Computed values

According to ωB97X-D3(BJ), gaseous Co(CO)(NO)(thf)⁺ (doublet, cation of: carbonyl(nitrosyl)(tetrahydrofuran)cobalt) has a charge on the Co atom from Hirshfeld population analysis (HPA) of 0.33 e, a total Hirshfeld charge of the carbon monoxide ligand of 0.19 e, a Hirshfeld population charge on the nitrosyl ligand of 0.09 e, a Hirshfeld group charge of tetrahydrofuran of 0.39 e, a Hirshfeld N_α − N_β for the Co atom of 1.89 and an integrated spin density on the CO ligand (Hirshfeld partitioning) of 0.00. According to LAK on r2SCAN geometries, GaP (F-43m) at a substitutional Be doping level of 7.7×10²⁰ cm⁻³ (Ga-site dopant fraction x = 3.12%) (periodic array of neutral dopants, at the undoped r2SCAN lattice, no spin-orbit coupling) (remark: the same calculation in HSE06 missed its lab check) has a m*_opt (holes) of 0.493 m_e and an unscreened plasma frequency of 1.47 eV. According to r2SCAN+rVV10, the band of the N-C stretch of CH2 bonded to C and N (mixed with the N-C stretch of CH3 bonded to N; one mode per cell) at the reacting site after the step (O)2Hf(NEtMe)2* + H2O → (O)2Hf(NEtMe)(OH)* + HNEtMe (earlier: Hf(NEtMe)4 binds at O-H and loses NEtMe as HNEtMe, then the grafted group loses NEtMe as HNEtMe to another O-H) on a-SiO2 with 4.1 surface OH sites per nm² (1.5 nm² cell) (remark: not checked against measurements; one small patch, and a learned potential made the glass; the product may have lower forms) has an out-of-plane IR intensity per cell of 0.7 km/mol. At the r2SCAN with half a core hole level, an O atom (of a hydroxyl; neighbours Zn at 2.06 Å (which has 5 O), Zn at 2.14 Å (6 O), In at 2.18 Å (6 O); H at 0.972 Å; 0.97 Å from the defect) at interstitial H (charge +1; as a hydroxyl; nearest metals Zn at 2.5 Å, Zn at 2.5 Å, Zn at 2.5 Å, In at 2.7 Å and In at 2.8 Å) in amorphous InZnO_x (In/Zn = 1/1) (1 eV broadening, energy scale calibrated to ZnO's measured peak) (remark: such values missed their lab check; a learned potential made the glass; includes a lasting rearrangement of the glass) shows an O K-edge XANES onset energy at σ = 0.25 Mb of 533.62 eV, a normalized first moment of the O K-edge XAS spectrum over 528–548 eV of 540.13 eV, an O K-edge XANES peak energy (peak 1 of 2) of 536.8 eV and an O K-edge XAS peak position (peak 2 of 2) of 539.7 eV. At the r2SCAN on r2SCAN+rVV10 geometries level, an O atom (bonded to N and Si of the surface) of adsorbed atomic O on β-Si3N4 (10-10) with surface densities of 4.5 nm⁻² for NH2 and 4.5 nm⁻² for NH (coverage 0.76 per nm²) (remark: at best metastable, as a reacted form is lower; a bond of the surface opens) shows a ground-state QTAIM charge of O of -1.01 e. According to r²SCAN, an Hf atom dissolved interstitially in amorphous Si3N4 (charge 0, mean over cells' lowest sites) (remark: this method missed its lab check; a learned potential made the glass; the guest binds to a flaw of the glass in some cells) has a shortest Hf–X distance (X = any atom) of 2.03 Å. At the HSE06 at r2SCAN's lattice level, a complex of a H interstitial defect and O-site F in alpha-SnO (charge +2, C1 symmetry, local vibrational mode: the 3rd highest of 3, a bend or wag of H across its bond to O) shows a harmonic mode frequency ω (72-site supercell, Brillouin zone sampled at one point) of 826 cm-1. At the r²SCAN level, a Zn atom (bonded to 4 O; 3.72 Å from the defect) at interstitial H (charge -1; as H on metal; nearest metals Zn at 1.6 Å, Zn at 1.6 Å, Ga at 3.0 Å, Zn at 3.5 Å and Zn at 3.6 Å) in amorphous GaZnO_x (Ga/Zn = 1/2) (remark: not checked against measurements; a learned potential made the glass; usually not the lowest form at this charge; includes a lasting rearrangement of the glass; without the cell's charged background, about 0.2 eV higher per unit of positive charge; with the core hole its sign may differ) shows an initial-state Zn 1s core-level binding energy shift relative to the Zn average in the defect-free film of -0.16 eV and an initial-state Zn 1s core-level binding energy shift relative to the same atom in the defect-free structure of 0.26 eV. According to TASK on r2SCAN+rVV10 geometries, oxygen-doped 2H-MoSe2 (P63/mmc) at a doping level of 3.2×10²⁰ atoms/cm³ (1% Se-site substitution) (bulk layered crystal, periodic array of neutral dopants, at the undoped r2SCAN+rVV10 lattice, no spin-orbit coupling) (remark: not checked against measurements) has a free carriers per dopant in the host bands of 0.00. According to PBEsol on r2SCAN geometries, vacancy-assisted Ag migration in Ni2Si [Pnma] (on Ni's site, paired with a vacancy of Ni, axes b < a < c) (remark: not checked against measurements) has a solute–vacancy binding energy (positive = attractive) of 0.23 eV. At the LAK on r2SCAN geometries level, bromine-doped In2O3 (Ia-3) containing 4.8×10²⁰ cm⁻³ of substitutional Br_O (1.04% of that sublattice) (periodic array of neutral dopants, at the undoped r2SCAN lattice, no spin-orbit coupling) (remark: the same calculation in HSE06 missed its lab check) shows an E_F relative to the VB edge of 2.741 eV, an increase in the optical absorption threshold energy of 0.832 eV, a conduction-electron optical mass m_opt of 0.336 m_e and an unscreened plasma frequency of 1.40 eV. At the DD-RSH-CAM level, Hf-site Ir in o-HfO2 [Pca21] shows a minimum stable charge state of -5 e.